Simulation summary

compound, symmetry, system, method, result
Ca2Mg4Zn, R-3m, "(0001) surface, 7.4 Å film", DFT (PBEsol), surface energy per unit area 0.70 J/m2
CoNi4, I4/m, "(100) surface, 8.2 Å film", DFT (r2SCAN), magnetic moment 0.99 Bohr magnetons per atom
Sc4Ru2ZnGa, R-3m, "(11-20) surface, 11.4 Å film", SOGGA, average DOS within approximately ±0.2 eV of the Fermi level 0.761 states/eV per atom
FeCo2, P-3m1, "(11-20) surface, 7.9 Å film", hybrid DFT (HSE06), average DOS within approximately ±0.2 eV of the Fermi level 0.273 states/eV per atom; spin polarisation near the Fermi level -14.47 %; largest atomic spin magnetic moment 3.320 Bohr magnetons
monoclinic Pb₃SnSe₂Te₂ (010) surface, "Cm, #8", slab thickness = 8.8 Å, DFT (LDA), VBM depth below vacuum 4.85 eV
monoclinic Ti₂Pt₆CuAg₃, "Cm, #8", -, DFT (PBEsol), average DOS within approximately ±0.4 eV of the Fermi level 0.438 states/eV per atom; Hill-averaged shear modulus GH 79.84 GPa; Young's modulus (Voigt–Reuss–Hill average) 212.6 GPa; max. Γ phonon freq. (computed cell) 237.4 cm-1; alloy formation enthalpy from the Cmmm parent compounds TiPt₃Ag₂ and TiPt₃Cu₂ 13.61 meV per atom; Poisson's ratio (Hill) 0.331
tetragonal Ag₂CuPSe₄, "I4̄, #82", "Ge at the P position, 1 out of 5", SevenNet-l3i5 (machine-learned potential), substitution energy E_sub -0.61 eV
kononovite (NaMgSO₄F), -, "neutral S vacancy, 32 atoms/cell", hybrid DFT (HSE06), calculated energy separation between the highest filled and lowest empty states 3.221 eV; total spin magnetic moment of the cell 6 Bohr magnetons; largest atomic spin magnetic moment 1.305 Bohr magnetons
monoclinic MgV₂P₂O₁₀, "C2/m, #12", -, DFT (PBEsol), lattice constant a 8.857 Å; b 6.354 Å; c-axis lattice parameter 6.340 Å
Ru4IrNiAl4, P4mm, -, DFT (PBEsol), lowest Γ-point phonon frequency excluding acoustic modes (imaginary reported as negative) 74.35 cm-1
alpha′-Ag₃In, "Pm3̄m, #221", "Li at the In position, 1 out of 8", r²SCAN+rVV10+SOC, average DOS within approximately ±0.4 eV of the Fermi level 0.274 states/eV per atom
tetragonal InGaAsSb (110) surface, "P4mm, #99", slab thickness = 8.1 Å, r²SCAN+SOC, E_vac − EF 4.18 eV